Calculations on a Ga atom (bonded to 4 O; 3.98 Å from the defect) at an O vacancy (charge 0; the missing O was bonded to 2 In, 1 Ga and 1 Zn; nearest metals Zn at 1.7 Å, Ga at 1.7 Å, In at 2.4 Å, In at 2.4 Å and Ga at 3.3 Å) in a-InGaZnO (In:Ga:Zn = 4:1:1) with HSE06 on r²SCAN geometries (remark: such values missed their lab check; a learned potential made the glass) yield a ⁷¹Ga quadrupolar coupling constant C_Q of 9.8 MHz.